Calculated properties

- Cl1 H2 Nd1 S2 [P2₁/m]: DFT (r2SCAN) H–S nearest-neighbor distance 1.34 Å, Nd–Cl nearest-neighbor distance 2.95 Å
- Au3 Ba2 Zn1 [Fmmm]: DFT (r2SCAN) interband part of Im ε(ω) at a photon energy of 0.5 eV 25, interband part of Im ε(ω) at a photon energy of 0.75 eV 16, interband part of Im ε(ω) at a photon energy of 1 eV 15, interband part of Im ε(ω) at a photon energy of 1.25 eV 17, interband part of Im ε(ω) at a photon energy of 1.5 eV 14, interband part of Im ε(ω) at a photon energy of 2 eV 14